Simulation summary

Q: What does harmonic transition-state theory on optB88-vdW//rev-vdW-DF2 give for F transfer from Al(CH3CH(CH2)CH3)3F* to the Al/Rh-terminated RhAl(110) surface to give Al(CH3CH(CH2)CH3)3* and F* (remark: the same calculation in rev-vdW-DF2 missed its lab check on barriers)?
A: The log10 of the forward rate constant in s⁻¹ (200 °C) is 0.4, the log10 of the forward rate constant in s⁻¹ (300 °C) is 2.5, the log10 of the forward rate constant in s⁻¹ (400 °C) is 4.0 and the log10 of the backward rate constant in s⁻¹ (300 °C, per site at unit coverages) is 7.6.

Task: estimate the HSE06 result for the point defect Bi(Mo) in 2H-MoS2 (remark: spin-orbit coupling matters here, and is left out; a charge may not be stable; this method missed its lab check).
Answer: transition level above valence band (-1/-2) 1.23 eV and transition level below conduction band (-1/-2) 0.22 eV

Q: What does r2SCAN give for ordered Mg-for-Si substitution (1 per 16 Si sites) in Si (Fd-3m) (neutral Si15Mg cell of symmetry F-43m, in shear on (111) along [11-2], other stresses relaxed)?
A: The distance between the Si-Si neighbours that the load stretches most (at 0% shear strain) is 2.340 Å, the distance between the Si-Si neighbours that the load stretches most (at 1.4% shear strain) is 2.344 Å, the distance between the Si-Si neighbours that the load stretches most (at 3.5% shear strain) is 2.350 Å, the distance between the Si-Si neighbours that the load stretches most (at 7% shear strain) is 2.360 Å, the distance between the Si-Si neighbours that the load stretches most (at 10.5% shear strain) is 2.371 Å and the distance between the Si-Si neighbours that the load stretches most (at 14% shear strain) is 2.383 Å.

Task: estimate the transition-state theory on ωB97M(2)//PBE0-D3(BJ) result for the gas-phase reaction ZnCl(NHiPr) → ZnCl(NH2) + propene (remark: not checked against measurements).
Answer: log10 of the high-pressure rate constant in s⁻¹ (200 °C) -17.8, log10 of the high-pressure rate constant in s⁻¹ (300 °C) -12.4 and log10 of the high-pressure rate constant in s⁻¹ (400 °C) -8.6

Task: estimate the r2SCAN-D4//ωB97X-D3(BJ) result for gaseous Ru(NH2)⁻ (triplet, anion of: amidoruthenium) (remark: a ground state's spin is unsure).
Answer: electronic energy of the quintet relative to the triplet 0.06 eV

Q: What does LDA give for layered hexagonal AlN doped with 50 cat% In, held flat (stress-free, one quasi-random Al24In24N48 cell) (remark: the same calculation in HSE06 missed its lab check)?
A: The theoretical band gap (counting any defect levels) is 1.20 eV.

Q: What does r2SCAN+rVV10 give for a shorted capacitor of tetragonal (P4mm) PbTiO3 (001) between Ir(001) electrodes (17 cation planes thick, ending in PbO, fcc Ir strained to fit the film, abrupt single-domain model, planes counted from the interface that the polarization points away from) (remark: not checked against measurements)?
A: The out-of-plane polar cation-anion offset in cation plane 7 is 0.50 Å, the out-of-plane polar cation-anion offset in cation plane 8 is 0.36 Å, the out-of-plane polar cation-anion offset in cation plane 9 is 0.50 Å, the out-of-plane polar cation-anion offset in cation plane 10 is 0.35 Å, the out-of-plane polar cation-anion offset in cation plane 11 is 0.50 Å and the out-of-plane polar cation-anion offset in cation plane 12 is 0.36 Å.

Task: estimate the r2SCAN on r2SCAN+rVV10 geometries result for an F atom (bonded to Si, and to Al of the surface; F-Si 1.73 Å, F-surface Al 1.98 Å) of intact adsorbed SiF4 on am-Al2O3 with a surface F concentration of 7.2 at./nm² (coverage 0.90 per nm²) (remark: one small patch, and a learned potential made the glass; the surface is metastable, as it has a lower form; at best metastable, as a reacted form is lower; a bond of the surface opens).
Answer: Bader charge of F (ground state) -0.86 e, Bader charge of F (with the core hole, counting its charge) -0.06 e and adsorbate's gain of Bader electrons with the core hole (which overstates the charge transfer) 0.15

Task: estimate the rev-vdW-DF2 result for BH2Br/Mo(110) (remark: some starts fell apart, so it may be short-lived).
Answer: shortest bond from adsorbate B to surface Mo 2.28 Å, shortest bond from adsorbate H to surface Mo 1.97 Å, shortest bond from adsorbate Br to surface Mo 2.66 Å, longest B-H bond length within the adsorbate 1.28 Å and B-Br bond length within the adsorbate 2.08 Å

Q: What does r2SCAN+rVV10 with HSE06 band edges give for B on W's site in 2H-WSe2 (P63/mmc) (with the pure elements as reservoirs) (remark: not checked against measurements)?
A: The formation energy with Fermi level in mid gap is 4.74 eV and the most stable charge with Fermi level in mid gap is -1 e.

Q: What does HSE06-D3(BJ)//r2SCAN+rVV10 give for the etch step (*O)2SiF(OH) + HF(g) + H2O(g) → (*O)2SiF2 + H2O(g) + H2O(g) (HF replacing OH, with H2O as the proton's relay) on a-SiO2 surface, OH coverage 4.1 nm⁻² (at a site where one Si atom starts bonded to F at 1.59, O at 1.59, O at 1.61, O at 1.63 Å, 1.45 nm² cell) (remark: r2SCAN+rVV10 missed its lab check on barriers; one patch of a glass that a learned potential made; one site of one small amorphous model; the products lie above the transition state; the reference surface relaxed to a lower form; the saddle covers only part of the step; the surface is metastable, as it has a lower form)?
A: The activation barrier (from the adsorbed state) is 0.65 eV, the transition-state energy (relative to the separated reactants) is -0.57 eV and the overall barrier (largest rise from any state to a later one, desorption included) is 1.07 eV.

Task: estimate the r2SCAN+rVV10 result for W-site-doped 2H-WS2 (P63/mmc) with an atomic ratio V/(W + V) of 2% (3.7×10²⁰ cm⁻³) (bulk layered crystal, periodic array of neutral dopants, at the undoped r2SCAN+rVV10 lattice) (remark: not checked against measurements).
Answer: mean linear lattice strain if the cell were freed -0.123 %, lattice strain along c if the cell were freed -0.484 %, lattice strain perpendicular to c if the cell were freed 0.058 %, linear lattice strain per dopant density -3.34 Å³ and theoretical change in the band gap from the dopants' lattice strain alone -0.026 eV

Task: estimate the transition-state theory on HSE06-D3(BJ)//r2SCAN+rVV10 result for the reaction aniline → NHPh* + H* (by N-H scission) on hydroxylated m-ZrO2(-111) slab carrying 4.5 bridging OH per nm² (1.33 nm² cell, gas at 10 Pa) (remark: r2SCAN+rVV10 missed its lab check on sticking probabilities; includes a rearrangement of the surface; the product can fall back, so it assumes a further step that takes 1 s; with estimated vibrations).
Answer: log10 of the net rate per site in s⁻¹, ignoring competing reactions (150 °C) -9.3, log10 of the net rate per site in s⁻¹, ignoring competing reactions (250 °C) -7.6, log10 of the net rate per site in s⁻¹, ignoring competing reactions (350 °C) -6.7 and log10 of the net rate per site in s⁻¹, ignoring competing reactions (450 °C) -7.2

Task: estimate the r2SCAN result for an O atom (bonded to 2 In and 1 Ga; 3.14 Å from the defect) at interstitial H (charge -1; as H on metal; nearest metals Zn at 1.6 Å, Zn at 1.7 Å, Ga at 3.1 Å, In at 3.3 Å and In at 3.3 Å) in a-In–Ga–Zn–O with cation ratio In:Ga:Zn = 3:1:2 (remark: not checked against measurements; a learned potential made the glass; usually not the lowest form at this charge; without the cell's charged background, about 0.2 eV higher per unit of positive charge; with the core hole its sign may differ).
Answer: initial-state O 1s binding-energy shift (relative to its element's mean in the defect-free film) -0.25 eV and initial-state O 1s binding-energy shift (relative to the same atom without the defect) 0.05 eV

Task: estimate the HSE06+D3(BJ) result for a Se vacancy with added 2 H near the interface of amorphous HfO2 on monolayer WSe2 (1.6 Å into the monolayer WSe2 from interface 1) (remark: one site in one model; not checked against measurements).
Answer: binding energy (positive if bound) relative to 2 separate atoms of interstitial H 0.3 Å into the monolayer WSe2 (Fermi level at the VBM of monolayer WSe2) -1.06 eV, binding energy (positive if bound) relative to 2 separate atoms of interstitial H 0.3 Å into the monolayer WSe2 (Fermi level at mid-gap of monolayer WSe2) -0.33 eV and binding energy (positive if bound) relative to 2 separate atoms of interstitial H 0.3 Å into the monolayer WSe2 (Fermi level at the CBM of monolayer WSe2) 0.72 eV

Task: estimate the PBE0-D3(BJ)//ωB97X-D3(BJ) result for the ionizing collision of an electron with a free ZrOF2 molecule producing ZrF2 + O⁺ + 2e (remark: not checked against measurements; a ground state's spin is unsure).
Answer: thermochemical threshold energy at 0 K 21.12 eV

Q: What does rev-vdW-DF2//r2SCAN+rVV10 give for the reaction N-H* + Ru(PhEt)(Et-chd) → N-Ru(Et-chd)(PhEt·H)* (Ru(PhEt)(Et-chd) = (1-ethyl-1,4-cyclohexadiene)(ethylbenzene)ruthenium) on a-Si3N4 with 4.3 NH2/nm² and 4.3 NH/nm² (1.16 nm² cell) (remark: r2SCAN+rVV10 missed its lab check on barriers; a lower path may exist; crowded by its periodic images; its edge-sharing tetrahedra may be unusually reactive; one patch of a glass that a learned potential made; the reference surface relaxed to a lower form; the slab has a lower form)?
A: The transition-state energy (relative to the separated reactants) is 1.05 eV.

Task: estimate the r2SCAN result for an H-occupied O vacancy in amorphous In-Zn oxide with In:Zn = 1:5 (mean over sites) (remark: a learned potential made the glass; not checked against measurements; leaves out levels buried in the valence band, so may be too shallow; some of its traps are shallow in r2SCAN, and may ionise in a larger cell).
Answer: filled Kohn-Sham defect level relative to the conduction band minimum (charge -1) 0.14 eV

Q: What does r2SCAN+rVV10 give for Br2 on the bare TiN(100) surface (coverage 0.86 per nm², reacted: split into 2 × Br (on Ti), 1 Br-Br bond opened)?
A: The net Bader charge on the adsorbate's original atoms is -1.32 e and the work function change on adsorption is 1.84 eV.

Q: What does HSE06 give for the point defect Si(N) in wurtzite GaN (P6_3mc) (charge 0, spin 1/2, about C1 symmetry, nucleus: N with 4 Ga at 1.93 to 1.97 Å, 3.26 Å from the atom with the most spin)?
A: The principal ¹⁴N hyperfine value (smallest in size) is 8.03 MHz, the principal ¹⁴N hyperfine value (middle in size) is 8.09 MHz, the principal ¹⁴N hyperfine value (largest in size) is 19.7 MHz and the core-polarization part of the isotropic ¹⁴N hyperfine coupling is -3.74 MHz.

Q: What does r2SCAN give for an O atom (bonded to 1 In, 1 Ga and 1 Zn; 3.86 Å from the defect) at an O vacancy (charge +2; the missing O was bonded to 1 In, 1 Ga and 1 Zn; nearest metals Zn at 2.4 Å, In at 2.5 Å, Ga at 2.7 Å, Zn at 3.0 Å and In at 3.2 Å) in amorphous InGaZnO4 of low density (5.53 g/cm³) (remark: such values missed their lab check; a learned potential made the glass)?
A: The quadrupole coupling C_Q of ¹⁷O is 4.81 MHz and the field-gradient asymmetry η is 0.72.

Q: What does r2SCAN+rVV10 give for ZrO2:Ca (Pca2₁, 6.25% cation-site substitution, 3.12% of O sites vacant for charge balance) (stress-free, one quasi-random Zr30Ca2O62 cell, uniform polarization reversal through the tetragonal structure) (remark: not checked against measurements; the polar phase is strongly distorted; the tetragonal structure is distorted; the reversed state isn't stable)?
A: The barrier to reach the tetragonal phase is 4.5 meV per formula unit.

Q: What does r2SCAN on HSE06 geometries give for V(C)–V(C) in 4H-SiC (P6_3mc) (4H polytype, charge -1, spin 1/2, on the quasi-cubic site of C and the quasi-cubic site of C, about C1 symmetry, nucleus: C with 4 Si at 1.88 Å, 1.88 Å from the atom with the most spin) (remark: in a test radical the isotropic part was over 25% off the all-electron value)?
A: The isotropic ¹³C hyperfine coupling a is 21.2 MHz and the axial ¹³C hyperfine coupling b (A∥ = a + 2b) is 3.01 MHz.

Task: estimate the a collision-limit estimate on r2SCAN-D4//PBE0-D3(BJ) result for the gas-phase reaction Al(OMe)3 → Al(OMe)2 + OMe (remark: not checked against measurements).
Answer: log10 of an upper bound on the high-pressure rate constant in s⁻¹ (200 °C) -29.5, log10 of an upper bound on the high-pressure rate constant in s⁻¹ (300 °C) -21.0 and log10 of an upper bound on the high-pressure rate constant in s⁻¹ (400 °C) -14.9

Task: estimate the HSE06 + transition-state theory with a kT/h prefactor result for a-HfO2/a-InGaZn4O7 interface with a nearby oxygen vacancy (2.9 Å into the amorphous InGaZn4O7 from interface 2, total charge +1, reaction: H in the O vacancy → the vacancy + H on a nearby anion) (remark: one path at one site in one model; an end point may not be fully relaxed; may include a change elsewhere in the stack; more than one step, with one saddle converged; not checked against measurements).
Answer: log10 of the zero-point-corrected forward rate per second (at 125 °C) 0.5, log10 of the zero-point-corrected forward rate per second (at 400 °C) 5.8, log10 of the zero-point-corrected reverse rate per second (at 125 °C) 5.3 and log10 of the zero-point-corrected reverse rate per second (at 400 °C) 8.7

Task: estimate the r2SCAN+rVV10 result for Ta(110) with Al in a quarter of its top layer (remark: the added element's arrangement is assumed).
Answer: d-band centre of top-layer Ta relative to the Fermi level 1.15 eV

Q: What does PBEsol on r2SCAN geometries give for an extra indium atom in a borosilicate glass with four B to 15 Si atoms (charge +2, Fermi level at mid-gap, mean over cells' lowest sites) (remark: not checked against measurements; the glass is a bond-switching model)?
A: The solution energy (against bulk In) is 4.10 eV and the solution energy (against a free In atom) is 1.38 eV.

Q: What does LC-ωPBE-D3(BJ)/SMD//B3LYP-D4 with no outer waters give for the addition of one C4H4NO2⁻ ligand to [Cu(H2O)4]⁺ in water to form neutral [Cu(C4H4NO2)(H2O)] with loss of 3 H2O (ligand, in any protonation state: succinimidate) (remark: the same calculation in ωB97M-V/SMD missed its lab check; the method's mean absolute error on like measurements is 8.8 log units)?
A: The log10 of the binding constant at 25 °C is 14.5.

Task: estimate the PBEsol result for a superlattice of alternating rutile TiO2 and GeO2 layers in the (110) orientation (2 and 2 cation planes in turn, stress-free, space group Pmma, the ideal rutile cell's axes a ≤ b, single domain at 0 K and fixed strain) (remark: the same calculation in r2SCAN+rVV10 missed its lab check; the soft mode is very sensitive to the pseudopotentials; undoped rutile TiO2 comes out much too soft).
Answer: mean static permittivity 187, static permittivity normal to the layers 30.0, static permittivity along a 43.3, static permittivity along b 43.3 and static permittivity along c 474

Task: estimate the ωB97M-V//ωB97X-D3(BJ) result for gaseous Pd(hfac) (name: (hexafluoroacetylacetonato)palladium).
Answer: change in the anion's energy on relaxing from the neutral's geometry -0.34 eV

Q: What does PBEsol give for the band of the torsion of SH bonded to Zn (mixed with the torsion of SH2 bonded to Zn; the lower in wavenumber of 2 such; one mode per cell) on zincblende ZnS(110) surface with one H2S adsorbed per surface Zn atom and 1/3 of the molecules dissociated to SH + H (1.2 nm² cell) (remark: not checked against measurements)?
A: The infrared intensity (per cell, field normal to the surface) is 0.0 km/mol.

Task: estimate the PBE0-D3(BJ) result for gaseous AlCl.
Answer: dipole moment 1.59 D, HOMO energy -7.03 eV, theoretical HOMO-LUMO gap 5.34 eV, zero-point energy 2.8 kJ/mol and standard entropy at 298 K 228 J/(mol K)